Calculated properties

Al2CuB6 (#166) | PBE | lowest optical phonon at the zone centre (negative if imaginary): 32.73 cm⁻¹